SiI(ads) on Mo(110) by optB88-vdW//rev-vdW-DF2 (remark: the same calculation in rev-vdW-DF2 missed its lab check) => formation energy (against SiH4(g), HI(g) and H2(g)) -2.45 eV
CCHCHCC adsorbed on the Al/Rh-terminated RhAl(110) surface by optB88-vdW//rev-vdW-DF2 (remark: the same calculation in rev-vdW-DF2 missed its lab check) => formation energy (against CH4(g) and H2(g)) 7.41 eV
N on O's site in amorphous In-Ga-Zn oxide (In:Ga:Zn = 5:1:3), at an O site originally bonded to Zn at 1.91 Å, Zn at 1.99 Å, In at 2.25 Å, Fermi level at the conduction band minimum, against ½N2 and ½O2 by r2SCAN (remark: a learned potential made the glass; not checked against measurements, and a related check on crystals missed; one site in one model) => formation energy (charge +1) 4.76 eV, formation energy (charge -1) 4.19 eV
CH adsorbed on Ni(111) by rev-vdW-DF2 (remark: this method missed its lab check) => formation energy (against CH4(g) and H2(g)) 1.00 eV
CCHCC(ads) on W(110) by rev-vdW-DF2 (remark: this method missed its lab check) => formation energy (against CH4(g) and H2(g)) 3.29 eV
atomic N adsorbed on Si-terminated C54-TiSi2(111) by RPBE//rev-vdW-DF2 (remark: the same calculation in rev-vdW-DF2 missed its lab check) => formation energy (against NH3(g) and H2(g)) 0.11 eV
atomic B on the mixed Al/Ir-terminated IrAl(110) surface by optB88-vdW//rev-vdW-DF2 (remark: the same calculation in rev-vdW-DF2 missed its lab check) => formation energy (against BH3(g) and H2(g)) -0.83 eV
ring-C6 adsorbed on Al-terminated θ-CuAl2(001), ring-C6: a ring of bare carbon atoms by rev-vdW-DF2 (remark: this method missed its lab check; the surface itself rearranges) => formation energy (against CH4(g) and H2(g)) 11.51 eV
Mo(cyclo[CCHCHCHCH])Cp adsorbed on Si-terminated Mo5Si3(110) by RPBE//rev-vdW-DF2 (remark: the same calculation in rev-vdW-DF2 missed its lab check) => formation energy (against Mo(s), CH4(g) and H2(g)) 12.39 eV
Mo(cyclo[CCHCHCHCH])Cp adsorbed on Si-terminated tetragonal MoSi2(112) by r²SCAN+rVV10//rev-vdW-DF2 (remark: the same calculation in rev-vdW-DF2 missed its lab check; some starts fell apart, so it may be short-lived) => formation energy (against Mo(s), CH4(g) and H2(g)) 11.04 eV
interstitial F in amorphous In-Ga-Zn-O with an In:Ga:Zn atomic ratio of 3:1:1, at a site where it rests at charge -1 as a fluoride ion, with F bonded to In at 2.20 Å, In at 2.26 Å, Fermi level at the conduction band minimum, against ½F2 by r2SCAN (remark: a learned potential made the glass; not checked against measurements; one site in one model) => formation energy (charge -1) -3.48 eV
NH₂ adsorbed on the Co/Si-terminated CoSi(100) surface by r²SCAN+rVV10//rev-vdW-DF2 (remark: the same calculation in rev-vdW-DF2 missed its lab check; the energy of spin polarization is rev-vdW-DF2's; the slab's lower magnetic state isn't used) => formation energy (against NH3(g) and H2(g)) -1.05 eV
RuI adsorbate on Ru/Si-terminated RuSi(110) in the CsCl structure by rev-vdW-DF2 (remark: this method missed its lab check) => formation energy (against Ru(s), HI(g) and H2(g)) -0.09 eV
SiClF₂ adsorbed on the Si-terminated CoSi₂(111) surface by r²SCAN+rVV10//rev-vdW-DF2 (remark: the same calculation in rev-vdW-DF2 missed its lab check) => formation energy (against HF(g), SiH4(g), HCl(g) and H2(g)) -4.64 eV
Ni(CH₂CHCH₂) adsorbed on the Ni/Si-terminated NiSi(111) surface by rev-vdW-DF2 (remark: this method missed its lab check) => formation energy (against Ni(s), CH4(g) and H2(g)) 1.27 eV
CH2NH2 adsorbed on Ni-terminated δ-Ni2Si(100) (axes b < a < c) by rev-vdW-DF2 (remark: this method missed its lab check) => formation energy (against CH4(g), NH3(g) and H2(g)) 0.43 eV
SiClN(C(CH₃)(NCH(CH₃)₂))(CH(CH₃)₂)* on NiSi₂(111) (Si termination) by rev-vdW-DF2 (remark: this method missed its lab check) => formation energy (against CH4(g), NH3(g), SiH4(g), HCl(g) and H2(g)) 4.45 eV
SiBrCl₂ adsorbed on the Si-terminated TaSi₂(101̄2) surface by rev-vdW-DF2 (remark: this method missed its lab check; some starts fell apart, so it may be short-lived) => formation energy (against HCl(g), SiH4(g), HBr(g) and H2(g)) -3.39 eV
molecule of O₂ occupying an interstice in an amorphous oxide of In and Ga in the atomic ratio 3:1, at a site beside a void where it rests at charge 0 as a triplet O2 molecule, with O bonded to no metal, and O bonded to no metal, Fermi level at the conduction band minimum, against O2 gas by r2SCAN (remark: a learned potential made the glass; not checked against measurements, and a related check on crystals missed; without dispersion; one site in one model) => formation energy (charge 0) 0.93 eV, formation energy (charge -1) 0.83 eV, formation energy (charge -2) 0.66 eV
CH₃CHCH(ads) on Cu(111) by rev-vdW-DF2 (remark: this method missed its lab check) => formation energy (against CH4(g) and H2(g)) 3.17 eV
interstitial O in amorphous In-Ga-Zn-O with an In:Ga:Zn atomic ratio of 3:2:1, at a site where it rests at charge 0 as a peroxide ion, with O bonded to In at 2.10 Å, In at 2.12 Å, and O bonded to Zn at 2.18 Å, In at 2.21 Å, Fermi level at the conduction band minimum, against ½O2 by HISS (remark: a learned potential made the glass; not checked against measurements, and a related check on crystals missed; one site in one model) => formation energy (charge 0) 0.63 eV, formation energy (charge -2) -1.63 eV
CH₂C(CH)CH₂(ads) on Ru(0001) by rev-vdW-DF2 (remark: this method missed its lab check) => formation energy (against CH4(g) and H2(g)) 2.91 eV
CH₂C(O)CHC(CH₂)O adsorbed on Si-terminated PtSi(011) (axes b < a < c) by rev-vdW-DF2 (remark: this method missed its lab check) => formation energy (against CH4(g), H2O(g) and H2(g)) 3.73 eV
substitutional N at the O site in a-InGaZnO with In:Ga:Zn = 2:1:1, at an O site originally bonded to Zn at 1.97 Å, In at 2.16 Å, In at 2.18 Å, In at 2.26 Å, Fermi level at the conduction band minimum, against ½N2 and ½O2 by HISS (remark: a learned potential made the glass; not checked against measurements, and a related check on crystals missed; one site in one model) => formation energy (charge +1) 6.58 eV, formation energy (charge -1) 3.91 eV